Simulation summary

rev-vdW-DF2 predicts that rock-salt TiN [Fm-3m] has a density of states within about 0.2 eV of the Fermi level of 0.399 states/eV per atom and a mean Fermi velocity of 7.325 10⁵ m/s.
PBEsol gives the Al3AuLa (1 0 0) surface [I4mm, No. 107] (4.4 Å thick film) a density of states within about 0.2 eV of the Fermi level of 0.612 states/eV per atom.
PBEsol gives rock-salt ZrN [Fm-3m] a density of states within about 0.2 eV of the Fermi level of 0.320 states/eV per atom and a mean Fermi velocity of 10.51 10⁵ m/s.
PBE+rVV10L gives Pt4GeSi [C2/m] a density of states within about 0.2 eV of the Fermi level of 0.257 states/eV per atom.
optB88-vdW gives a 2D form of NbSe2 [P63/mmc, No. 194] (2-layer slab) a density of states within about 0.2 eV of the Fermi level of 0.873 states/eV per atom.
PBEsol gives a slab cut parallel to the (110) plane of Co2Pd (thickness ≈ 7 Å, indexed as {100} in the underlying cubic cell) a density of states within about 0.2 eV of the Fermi level of 1.076 states/eV per atom, a spin polarisation near the Fermi level of -68.85 % and a largest spin moment on one atom of 1.920 μB.
PBEsol gives the AlCoW (0001) surface [P3112, No. 151] (4.3 Å thick film) a density of states within about 0.2 eV of the Fermi level of 0.716 states/eV per atom.
r2SCAN gives FeLaSi [P4/nmm, No. 129] a density of states within about 0.2 eV of the Fermi level of 0.884 states/eV per atom.
PBEsol predicts that the C3NbTa2 (0 0 1) surface [I4/mmm, No. 139] (13.4 Å thick film) has a density of states within about 0.2 eV of the Fermi level of 0.292 states/eV per atom.
r2SCAN predicts that η2-AlCu has a density of states within about 0.2 eV of the Fermi level of 0.196 states/eV per atom.
LDA predicts that the BCaGeP (1 0 0) surface [P4/nmm, No. 129] (6.0 Å thick film) (remark: doubtful) has a density of states within about 0.2 eV of the Fermi level of 0.550 states/eV per atom.
PBE gives a slab cut parallel to the (0001) plane of Ag3Au (around 7 angstroms thick, outermost silver swapped out for indium) (remark: doubtful) a density of states within about 0.2 eV of the Fermi level of 0.420 states/eV per atom.
PBE predicts that a slab cut parallel to the (100) plane of PtTi (slab thickness of about 9 Å) has a density of states within about 0.2 eV of the Fermi level of 1.247 states/eV per atom.
optB88-vdW gives Ge2P2Te [P-3m1, No. 164] a density of states within about 0.2 eV of the Fermi level of 0.432 states/eV per atom.
PBE gives the (001) surface of LaNiBN [P4/nmm] (22.4 Å film) a density of states within about 0.2 eV of the Fermi level of 0.517 states/eV per atom.
PBEsol predicts that the rock-salt HfN (0 0 1) surface (13.6 Å thick film) has a density of states within about 0.2 eV of the Fermi level of 0.264 states/eV per atom.
rVV10 predicts that the NbV (1 0 0) surface [Cmmm, No. 65] (9.6 Å thick film) has a density of states within about 0.2 eV of the Fermi level of 1.137 states/eV per atom.
PBEsol gives MoTiC2 [P-6m2] a density of states within about 0.2 eV of the Fermi level of 0.397 states/eV per atom and a mean Fermi velocity of 5.739 10⁵ m/s.
PBEsol predicts that Al3Cu [Pm-3m, No. 221] has a density of states within about 0.2 eV of the Fermi level of 0.351 states/eV per atom and a mean Fermi velocity of 12.81 10⁵ m/s.
r2SCAN predicts that the CN4Ta2V3 (1 1 0) surface [I4/mmm, No. 139] (8.4 Å thick film) has a density of states within about 0.2 eV of the Fermi level of 0.558 states/eV per atom.
PBE predicts that the N3V2Zr (10-10) surface [P-3m1, No. 164] (7.8 Å thick film) has a density of states within about 0.2 eV of the Fermi level of 0.551 states/eV per atom.
rSCAN predicts that the (110) surface of Al [Fm-3m] (4.3 Å film) (remark: doubtful) has a density of states within about 0.2 eV of the Fermi level of 0.448 states/eV per atom.
r2SCAN predicts that the Au4Cu (10-11) surface [R-3m, No. 166] (10.1 Å thick film) has a density of states within about 0.2 eV of the Fermi level of 0.306 states/eV per atom.
PBE predicts that the As2Cu4Sr (10-10) surface [R-3m, No. 166] (3.6 Å thick film) has a density of states within about 0.2 eV of the Fermi level of 0.341 states/eV per atom.
PBE predicts that the ordered PdSi0.5Ge0.5 (0 1 0) surface [Pmc21, No. 26] (18.5 Å thick film) has a density of states within about 0.2 eV of the Fermi level of 0.387 states/eV per atom.
PBE gives the delta′-NNb (11-20) surface [P63/mmc, No. 194] (10.4 Å thick film) a density of states within about 0.2 eV of the Fermi level of 0.409 states/eV per atom.
r²SCAN+rVV10 gives the AsFeLi (1 0 0) surface [P4/nmm, No. 129] (7.5 Å thick film) (remark: doubtful) a density of states within about 0.2 eV of the Fermi level of 0.917 states/eV per atom.
PBE predicts that the hcp Ru (10-10) surface (14.1 Å thick film) has a density of states within about 0.2 eV of the Fermi level of 1.287 states/eV per atom.
PBE predicts that the (11-20) surface of β-MoB2 [R-3m] (4.5 Å film) has a density of states within about 0.2 eV of the Fermi level of 0.345 states/eV per atom.
LDA gives a (0001) film of Tl (about 14 Å thick, with In for the outermost Tl) a density of states within about 0.2 eV of the Fermi level of 0.560 states/eV per atom.
LDA predicts that a slab cut parallel to the (100) plane of ordered W0.5Mo0.5Si2 (film thickness ca. 8 Å, Miller indices {001} in the underlying tetragonal lattice, Ge substitution at the outermost Si positions) has a density of states within about 0.2 eV of the Fermi level of 0.590 states/eV per atom.
r2SCAN predicts that a 2D form of MoNbS2Se2 [Pm, No. 6] (2-layer slab) has a density of states within about 0.2 eV of the Fermi level of 0.406 states/eV per atom.